DFT results

vacant O site in low-density amorphous InGaZnO4 (mass density 5.53 g/cm³), 168-atom sample no. 1; HSE06 (relaxed in HSE06) + transition-state theory with r2SCAN prefactors (remark: a learned potential made the glass; not checked against measurements); activation energy E_a for diffusion of the defect with charge +2 between 100 and 400 °C: 1.45 eV; log10 of the frequency factor D_0 for diffusion in cm²/s, charge +2, 100–400 °C: -1.7